MACE-MPA-0 (machine-learned potential) predicts that Pd8Ga6SnGe (space group R3) has a VRH shear modulus G of 43.50 GPa, a Young's modulus (Voigt–Reuss–Hill average) of 115.2 GPa, an elastic stiffness c11 of 165.8 GPa, an elastic stiffness c12 of 79.35 GPa, an elastic stiffness c13 of 80.70 GPa and an elastic stiffness c33 of 168.4 GPa.
PET-OMat-S (machine-learned potential) predicts that Ca6Zn5Ga (space group Cmmm) has a VRH shear modulus G of 23.23 GPa, a Young's modulus (Voigt–Reuss–Hill average) of 56.17 GPa, a Hill-averaged Poisson ratio of 0.209, a longitudinal wave velocity of the polycrystalline aggregate of 4.228 km/s, a v_t (polycrystal) of 2.565 km/s and a Debye characteristic temperature from elastic data of 288.7 K.
MACE-MPA-0 (machine-learned potential) predicts that Rb4AlIn5 (space group I4mm) has a VRH shear modulus G of 6.60 GPa, a Young's modulus (Voigt–Reuss–Hill average) of 17.05 GPa, a highest phonon frequency at q = 0 for the cell used in the calculation of 187.6 cm⁻¹, a Hill-averaged Poisson ratio of 0.292, a longitudinal wave velocity of the polycrystalline aggregate of 2.353 km/s and a v_t (polycrystal) of 1.275 km/s.
PET-OMat-S (machine-learned potential) gives Ni2ZrGe2 (space group I4/mmm) a VRH shear modulus G of 46.96 GPa, a Young's modulus (Voigt–Reuss–Hill average) of 127.8 GPa, an elastic stiffness c11 of 193.1 GPa, an elastic stiffness c12 of 113.2 GPa, an elastic stiffness c13 of 141.0 GPa and an elastic stiffness c33 of 213.5 GPa.
PET-OMAD-S (machine-learned potential) gives Sr7CaRu4Ga4 (space group R3m) a VRH shear modulus G of 18.80 GPa, a Young's modulus (Voigt–Reuss–Hill average) of 48.99 GPa, an elastic stiffness c11 of 76.44 GPa, an elastic stiffness c12 of 44.78 GPa, an elastic stiffness c13 of 17.92 GPa and an elastic stiffness c33 of 66.56 GPa.
HSE06 gives Cs2CuAgO2 (space group Fmmm) a VRH shear modulus G of 8.69 GPa, a Young's modulus (Voigt–Reuss–Hill average) of 23.26 GPa, a CsAgO–CsCuO mixing energy (I4/mmm endmembers as reference) of -6.434 meV/atom, a Hill-averaged Poisson ratio of 0.338, a longitudinal wave velocity of the polycrystalline aggregate of 2.689 km/s and a v_t (polycrystal) of 1.329 km/s.
EAM (force field) predicts that Au2Ag3 (space group C2/m) has a VRH shear modulus G of 34.20 GPa, a Young's modulus (Voigt–Reuss–Hill average) of 94.25 GPa, a Hill-averaged Poisson ratio of 0.378, a longitudinal wave velocity of the polycrystalline aggregate of 3.504 km/s, a v_t (polycrystal) of 1.551 km/s and a Debye characteristic temperature from elastic data of 203.6 K.
r²SCAN predicts that CaWO4 (space group P2/c) has a VRH shear modulus G of 36.85 GPa, a Young's modulus (Voigt–Reuss–Hill average) of 96.47 GPa, a Hill-averaged Poisson ratio of 0.309, a longitudinal wave velocity of the polycrystalline aggregate of 4.639 km/s, a v_t (polycrystal) of 2.439 km/s and a Debye characteristic temperature from elastic data of 346.5 K. When CaWO4 (I41/a) is measured, the Young's modulus is 96 GPa. When CaWO4 (scheelite, I41/a) is measured, the shear modulus is 37.4 GPa (single crystal, 298 K, isotropic average). When CaWO4 (tetragonal, I41/a) is measured, the Poisson's ratio is 0.299 (293 K, Hill average of measured adiabatic single-crystal elastic constants), the longitudinal speed of sound is 4.553 km/s (295 K, Hill average of single-crystal elastic constants), the transverse speed of sound is 2.466 km/s (293 K, Hill average of single-crystal elastic constants) and the Debye temperature is 348.1 K (295 K, from elastic constants, Hill average of measured adiabatic single-crystal elastic constants).